First-principles data

Q: What does LDA give for a 2D form of ordered Zr₀.₂₅Ti₀.₇₅Te₂ (R3̄m) (layer count 3)?
A: The cleavage energy is 0.22 J/m2.

Task: estimate the SevenNet-l3i5 (machine-learned potential) result for the (010) surface of Sr2Cu (C2/m) (8.6 Å film).
Answer: surface energy 0.30 J/m2

Q: What does r²SCAN give for V substituting for Al (11-fold site) in Pt2Al3 (P-3m1) (1 in 27) (remark: doubtful)?
A: The substitution energy is 1.57 eV.

Task: estimate the r²SCAN result for B₂CW₂ (Imm2).
Answer: mean distance from C to its nearest neighbour 1.664 Å

Q: What does r²SCAN give for a neutral As-on-Ga antisite defect (As_{Ga}) (site 5 of 5) in ordered GaP₀.₁₂₅As₀.₈₇₅ (Pmm2) (32-atom simulation cell)?
A: The mean outward shift of the defect site's first shell of neighbours is 0.134 Å and the largest shift of a host atom is 0.157 Å.

Task: estimate the TASK result for the Al₂AsInSb₂ (010) surface (Imm2) (12.9 Å thick film).
Answer: electron affinity 3.71 eV

Task: estimate the LDA result for a neutral H interstitial in Sc2Pd2Ge3 (P21/m) (28-atom cell, from the pure elements) (remark: doubtful: it includes the strain energy of another functional's geometry).
Answer: defect formation energy -0.09 eV

Task: estimate the r²SCAN result for a sheet of RhMn3Te8 (R-3m) (2 layers).
Answer: net moment 0.72 μB/atom

Q: What does r²SCAN+rVV10 give for a neutral C vacancy in C2BiO3 (C2/m) (36-atom cell, from the pure elements) (remark: doubtful: it includes the strain energy of another functional's geometry)?
A: The defect formation energy is 0.68 eV.

Task: estimate the r²SCAN+SOC result for a 2D form of Nb₂PtS₄Se₂ (C2/m) (number of layers: 1).
Answer: work function 5.36 eV

Q: What does SevenNet-l3i5 (machine-learned potential) give for Se at the As position (Se_{As}) (next to 3 As and 1 Fe) in As₄Fe (C2/m) (1/24 substitution)?
A: The substitution energy is 0.14 eV.

Q: What does HSE06 give for the Ag₃Mg₃Pd₂ (101̄0) surface (P6̄2m) (12.6 Å thick film)?
A: The work function is 3.89 eV.